Simulation summary

orthorhombic ordered IrGe0.5Si0.5 [Pmn21]
functional: r2SCAN
unscreened plasma energy of free electrons: 4.74 eV
least unscreened plasma energy over polarisations: 2.99 eV
lowest plasmon: 21.57 eV
sunlight absorbed by an opaque piece: 53 %
daylight through a 10 nm film: 36 %
width of hyperbolic range: 0.42 eV

hexagonal Hf3Te4 [P63/m]
functional: r2SCAN+rVV10
unscreened plasma energy of free electrons: 1.90 eV
least unscreened plasma energy over polarisations: 1.41 eV
lowest plasmon: 17.87 eV
sunlight absorbed by an opaque piece: 58 %
daylight through a 10 nm film: 45 %
width of hyperbolic range: 0.00 eV

monoclinic Ga2Cu4Sr3 [C2/m]
functional: r2SCAN
unscreened plasma energy of free electrons: 3.44 eV
least unscreened plasma energy over polarisations: 1.82 eV
lowest plasmon: 3.18 eV
width of clear window above plasmon: 0.00 eV
plasmonic quality −ε1/ε2 at 633 nm: 0.67
sunlight absorbed by an opaque piece: 37 %

tetragonal Ga2Co2CaB [P4/mmm]
functional: r2SCAN
unscreened plasma energy of free electrons: 3.18 eV
least unscreened plasma energy over polarisations: 1.54 eV
lowest plasmon: 14.91 eV
sunlight absorbed by an opaque piece: 51 %
daylight through a 10 nm film: 43 %
width of hyperbolic range: 0.00 eV

cubic AlAg4 [P213]
functional: r2SCAN
unscreened plasma energy of free electrons: 3.65 eV
plasmonic quality −ε1/ε2 at 633 nm: 0.66
sunlight absorbed by an opaque piece: 28 %
daylight through a 10 nm film: 19 %
mean interband ε2 from 800 to 2500 nm: 63

rhombohedral Cu2PdNiSc4 [R-3m]
functional: r2SCAN
unscreened plasma energy of free electrons: 5.45 eV
least unscreened plasma energy over polarisations: 5.35 eV
lowest plasmon: 12.91 eV
plasmonic quality −ε1/ε2 at 633 nm: 0.31
sunlight absorbed by an opaque piece: 40 %
daylight through a 10 nm film: 51 %

orthorhombic Ga2CuPd2La [Cmmm]
functional: r2SCAN
unscreened plasma energy of free electrons: 4.94 eV
least unscreened plasma energy over polarisations: 3.79 eV
lowest plasmon: 13.15 eV
plasmonic quality −ε1/ε2 at 633 nm: 0.40
sunlight absorbed by an opaque piece: 39 %
daylight through a 10 nm film: 37 %

cubic AlV6Sb [Pm-3]
functional: r2SCAN
unscreened plasma energy of free electrons: 2.86 eV
lowest plasmon: 19.83 eV
plasmonic quality −ε1/ε2 at 633 nm: 0.03
sunlight absorbed by an opaque piece: 38 %
daylight through a 10 nm film: 16 %
mean interband ε2 from 800 to 2500 nm: 48

monoclinic HgAgLi3 [C2/c]
functional: r2SCAN
unscreened plasma energy of free electrons: 6.43 eV
least unscreened plasma energy over polarisations: 5.74 eV
lowest plasmon: 7.41 eV
plasmonic quality −ε1/ε2 at 633 nm: 1.6
sunlight absorbed by an opaque piece: 19 %
daylight through a 10 nm film: 40 %

tetragonal Mg2LaBa [P4/mmm]
functional: r2SCAN
unscreened plasma energy of free electrons: 3.13 eV
least unscreened plasma energy over polarisations: 2.70 eV
lowest plasmon: 9.28 eV
plasmonic quality −ε1/ε2 at 633 nm: 0.25
sunlight absorbed by an opaque piece: 42 %
daylight through a 10 nm film: 34 %

tetragonal NiFe2Ta [P4/mmm]
functional: r2SCAN
unscreened plasma energy of free electrons: 4.16 eV
least unscreened plasma energy over polarisations: 4.07 eV
lowest plasmon: 16.68 eV
sunlight absorbed by an opaque piece: 42 %
daylight through a 10 nm film: 12 %
width of hyperbolic range: 0.00 eV

tetragonal YLa4S4 [I4/m]
functional: r2SCAN+rVV10
unscreened plasma energy of free electrons: 3.68 eV
least unscreened plasma energy over polarisations: 3.31 eV
lowest plasmon: 12.11 eV
plasmonic quality −ε1/ε2 at 633 nm: 0.83
sunlight absorbed by an opaque piece: 44 %
daylight through a 10 nm film: 62 %

tetragonal Au2AgCa2 [P4/mbm]
functional: r2SCAN
unscreened plasma energy of free electrons: 4.44 eV
least unscreened plasma energy over polarisations: 4.25 eV
lowest plasmon: 2.56 eV
width of clear window above plasmon: 0.00 eV
plasmonic quality −ε1/ε2 at 633 nm: 1.1
sunlight absorbed by an opaque piece: 33 %

tetragonal ordered RhIn0.5Ga0.5 [P4/mmm]
functional: r2SCAN
unscreened plasma energy of free electrons: 4.89 eV
least unscreened plasma energy over polarisations: 4.45 eV
lowest plasmon: 17.16 eV
sunlight absorbed by an opaque piece: 46 %
daylight through a 10 nm film: 30 %
width of hyperbolic range: 0.00 eV

Mg4AgIn3 [P4/mmm]
functional: r2SCAN
unscreened plasma energy of free electrons: 8.22 eV
least unscreened plasma energy over polarisations: 7.27 eV
lowest plasmon: 11.13 eV
plasmonic quality −ε1/ε2 at 633 nm: 2.3
sunlight absorbed by an opaque piece: 14 %
daylight through a 10 nm film: 21 %

tetragonal Ga8Ni4Ca [I4/mmm]
functional: r2SCAN
unscreened plasma energy of free electrons: 4.40 eV
least unscreened plasma energy over polarisations: 3.76 eV
lowest plasmon: 15.05 eV
plasmonic quality −ε1/ε2 at 633 nm: 0.08
sunlight absorbed by an opaque piece: 40 %
daylight through a 10 nm film: 25 %

Sr3In4Sn2 [C2/m]
functional: r2SCAN
unscreened plasma energy of free electrons: 1.75 eV
least unscreened plasma energy over polarisations: 1.44 eV
lowest plasmon: 11.18 eV
sunlight absorbed by an opaque piece: 45 %
daylight through a 10 nm film: 15 %
width of hyperbolic range: 0.00 eV

cubic PmPo [Fm-3m]
functional: r2SCAN+rVV10
unscreened plasma energy of free electrons: 5.43 eV
lowest plasmon: 10.12 eV
plasmonic quality −ε1/ε2 at 633 nm: 0.03
sunlight absorbed by an opaque piece: 49 %
daylight through a 10 nm film: 74 %
mean interband ε2 from 800 to 2500 nm: 3.6

tetragonal AlZnPdIr [P4mm]
functional: r2SCAN
unscreened plasma energy of free electrons: 5.60 eV
least unscreened plasma energy over polarisations: 4.68 eV
lowest plasmon: 19.36 eV
plasmonic quality −ε1/ε2 at 633 nm: 0.17
sunlight absorbed by an opaque piece: 43 %
daylight through a 10 nm film: 30 %

monoclinic CuNiSi [P21/m]
functional: r2SCAN
unscreened plasma energy of free electrons: 6.02 eV
least unscreened plasma energy over polarisations: 5.28 eV
lowest plasmon: 18.71 eV
plasmonic quality −ε1/ε2 at 633 nm: 0.59
sunlight absorbed by an opaque piece: 34 %
daylight through a 10 nm film: 30 %

rhombohedral ordered BiSb0.5As0.5 [R-3m]
functional: r2SCAN+rVV10
unscreened plasma energy of free electrons: 2.85 eV
least unscreened plasma energy over polarisations: 2.74 eV
lowest plasmon: 5.52 eV
plasmonic quality −ε1/ε2 at 633 nm: 6.1
sunlight absorbed by an opaque piece: 5 %
daylight through a 10 nm film: 18 %

orthorhombic InZn3 [Cmcm]
functional: r2SCAN
unscreened plasma energy of free electrons: 8.53 eV
least unscreened plasma energy over polarisations: 7.60 eV
lowest plasmon: 11.54 eV
plasmonic quality −ε1/ε2 at 633 nm: 1.0
sunlight absorbed by an opaque piece: 16 %
daylight through a 10 nm film: 8 %

hexagonal Au2PtMg3Y3 [P-62m]
functional: r2SCAN
unscreened plasma energy of free electrons: 3.76 eV
least unscreened plasma energy over polarisations: 3.08 eV
lowest plasmon: 11.38 eV
plasmonic quality −ε1/ε2 at 633 nm: 0.33
sunlight absorbed by an opaque piece: 36 %
daylight through a 10 nm film: 28 %

orthorhombic RhTi2 [Cmcm]
functional: r2SCAN
unscreened plasma energy of free electrons: 3.88 eV
least unscreened plasma energy over polarisations: 2.75 eV
lowest plasmon: 9.91 eV
plasmonic quality −ε1/ε2 at 633 nm: 0.23
sunlight absorbed by an opaque piece: 39 %
daylight through a 10 nm film: 22 %